Calculations on hexagonal RhB with DFT-LDA yield an average DOS within approximately ±0.2 eV of the Fermi level of 0.128 states/eV per atom. With BEEF-vdW, we obtain for MoAgNi2 (I-4m2) (using the MoRuNi2 cell parameters) an average DOS within approximately ±0.2 eV of the Fermi level of 1.145 states/eV per atom, an average band velocity magnitude at E_F of 2.179 10⁵ m/s and a maximum site-projected spin moment of 0.000 Bohr magnetons. Calculations on LaPdGaSi (R3m) with DFT (PBEsol) yield an average DOS within approximately ±0.2 eV of the Fermi level of 0.452 states/eV per atom, an average band velocity magnitude at E_F of 5.039 10⁵ m/s, a G_VRH of 44.09 GPa, a VRH-averaged elastic modulus E of 115.3 GPa, a C11 of 187.2 GPa and a C12 of 88.73 GPa. With DFT (PBEsol), we obtain for ZrVMo (P3m1) (remark: without LO-TO splitting) a maximum zone-center phonon frequency (no LO-TO splitting) of 220 cm^-1. With r2SCAN meta-GGA, we obtain for Mn2RhIn (F-43m) (using the Mn2CoIn cell parameters) (remark: without LO-TO splitting) a maximum zone-center phonon frequency (no LO-TO splitting) of 264 cm^-1. Calculations on CsRbBr2F2 (I4mm) (under 4 GPa pressure) with DFT (PBEsol) yield a lowest Γ-point phonon frequency excluding acoustic modes (imaginary reported as negative) of 31.50 cm^-1, an average high-frequency dielectric constant of 3.196, a mean long-wavelength refractive index of 1.788 and a n_e − n_o of 0.442. Calculations on B3As2Sb (P3m1) (under biaxial strain of -2.25% in the (10-10) plane, other dimensions fixed) with B3PW91 yield a calculated VBM–CBM gap of 1.65 eV. With r2SCAN meta-GGA, we obtain for CuAgO (Cmcm) (remark: doubtful: the cell and its end members may not have kept one structure) a ΔE_mix vs. Cmcm Cu2O and Cmcm Ag2O of -84.66 meV/atom.